Calculated properties

CaBiO2Br [P21/m]
functional: vdW-DF3-opt2
mass per unit volume: 5.74 g/cm^3
E_hull (compound itself excluded from the hull): 16 meV/atom

BaGa2As2 [I4/mmm]
functional: r2SCAN meta-GGA
mass per unit volume: 5.61 g/cm^3
E_hull (compound itself excluded from the hull): 233 meV/atom
atomisation energy per atom: 3.27 eV per atom
Fermi-level density of states: 0.30 per eV per atom
expt.: BaGa2As2 (phase not stated): density 5.53 g/cm³ (200 K, calculated from X-ray cell)

Ca2Pd3Sb4 [I4/mmm]
functional: r2SCAN meta-GGA
mass per unit volume: 6.96 g/cm^3
E_hull (compound itself excluded from the hull): 20 meV/atom
atomisation energy per atom: 3.73 eV per atom
Fermi-level density of states: 0.40 per eV per atom

Na2CaZn3As4 [P21/m]
functional: r2SCAN+rVV10
mass per unit volume: 4.79 g/cm^3
E_hull (compound itself excluded from the hull): 28 meV/atom
atomisation energy per atom: 2.81 eV per atom
Fermi-level density of states: 0.04 per eV per atom

Cs3GdI2Cl4 [C2/c]
functional: DFT (PBE)
mass per unit volume: 3.19 g/cm^3
E_hull (compound itself excluded from the hull): 17 meV/atom
atomisation energy per atom: 3.40 eV per atom

Mn2Ni2Ga [I4/mmm]
functional: r2SCAN+rVV10
mass per unit volume: 8.03 g/cm^3
E_hull (compound itself excluded from the hull): 50 meV/atom
atomisation energy per atom: 4.25 eV per atom
Fermi-level density of states: 0.45 per eV per atom

K2Cr2NF5 [P4/mmm]
functional: r2SCAN+U
mass per unit volume: 3.83 g/cm^3

Cd2MnBr6 [P-31m]
functional: r2SCAN+rVV10
mass per unit volume: 5.00 g/cm^3
E_hull (compound itself excluded from the hull): 3 meV/atom
atomisation energy per atom: 2.77 eV per atom

Cs2CoMn2S4 [C222]
functional: r2SCAN meta-GGA
mass per unit volume: 4.01 g/cm^3
E_hull (compound itself excluded from the hull): 15 meV/atom
atomisation energy per atom: 3.87 eV per atom

Na2CdGe [Cmcm]
functional: r2SCAN meta-GGA
mass per unit volume: 3.78 g/cm^3
atomisation energy per atom: 1.95 eV per atom
Fermi-level density of states: 0.09 per eV per atom

KNaCr2O4 [Imma]
functional: r2SCAN meta-GGA
mass per unit volume: 4.33 g/cm^3
E_hull (compound itself excluded from the hull): 137 meV/atom
atomisation energy per atom: 4.61 eV per atom

ZnGaON [P3m1]
functional: r2SCAN meta-GGA
mass per unit volume: 5.93 g/cm^3
E_hull (compound itself excluded from the hull): -9 meV/atom
atomisation energy per atom: 4.14 eV per atom

ScNb3O6 [R-3]
functional: DFT (PBE)
mass per unit volume: 5.04 g/cm^3
E_hull (compound itself excluded from the hull): 10 meV/atom
atomisation energy per atom: 7.02 eV per atom
Fermi-level density of states: 0.18 per eV per atom

NdMg4Pt3In [Amm2]
functional: r2SCAN meta-GGA
mass per unit volume: 8.61 g/cm^3
E_hull (compound itself excluded from the hull): 77 meV/atom
Fermi-level density of states: 0.41 per eV per atom

Zr4Cd2Pb [Cmmm]
functional: r2SCAN meta-GGA
mass per unit volume: 8.51 g/cm^3
E_hull (compound itself excluded from the hull): 49 meV/atom
atomisation energy per atom: 4.14 eV per atom
Fermi-level density of states: 0.60 per eV per atom

Cs2MgSn [Cmcm], ISPIN = 1
functional: r2SCAN meta-GGA
mass per unit volume: 3.53 g/cm^3
atomisation energy per atom: 1.83 eV per atom

Ti5W2B10C2 [R-3m]
functional: r2SCAN meta-GGA
mass per unit volume: 7.28 g/cm^3
E_hull (compound itself excluded from the hull): 66 meV/atom
atomisation energy per atom: 6.98 eV per atom
Fermi-level density of states: 0.20 per eV per atom

δ-triphosphorus pentanitride
functional: DFT (PBE)
mass per unit volume: 4.30 g/cm^3
E_hull (compound itself excluded from the hull): 339 meV/atom
atomisation energy per atom: 4.52 eV per atom
expt.: P3N5 (phase not stated): density 2.77 g/cm³ (crystal or theoretical maximum density)

Mo2ReB3 [Cmcm]
functional: DFT (PBE)
mass per unit volume: 11.04 g/cm^3
E_hull (compound itself excluded from the hull): 85 meV/atom
atomisation energy per atom: 6.91 eV per atom
Fermi-level density of states: 0.45 per eV per atom

CsNa2BP2 [Cm]
functional: r2SCAN+rVV10
mass per unit volume: 2.45 g/cm^3
E_hull (compound itself excluded from the hull): 62 meV/atom
atomisation energy per atom: 3.21 eV per atom

YMgGa [P4/nmm]
functional: DFT (PBE)
mass per unit volume: 4.37 g/cm^3
E_hull (compound itself excluded from the hull): 78 meV/atom
atomisation energy per atom: 3.21 eV per atom
Fermi-level density of states: 0.62 per eV per atom

LaCuGa3 [I4mm]
functional: r2SCAN meta-GGA
mass per unit volume: 7.17 g/cm^3
E_hull (compound itself excluded from the hull): -44 meV/atom
atomisation energy per atom: 3.88 eV per atom
Fermi-level density of states: 0.31 per eV per atom

Fe3CrO6 [R-3]
functional: r2SCAN+U
mass per unit volume: 5.22 g/cm^3
E_hull (compound itself excluded from the hull): 3 meV/atom

Ti6BeAs2 [P-62m]
functional: r2SCAN meta-GGA
mass per unit volume: 5.36 g/cm^3
atomisation energy per atom: 4.90 eV per atom
Fermi-level density of states: 0.503 per eV per atom